First-principles data

1. orthorhombic (oIII, Pca2_1) ZrO2 with 1.56% of its oxygen sites left vacant without charge compensation, (111) epilayer, biaxial strain ε_∥ = -2%, cell contents Zr32O63: r²SCAN+rVV10 ⟨δ_polar⟩ of the anions from fluorite sites 0.315 angstrom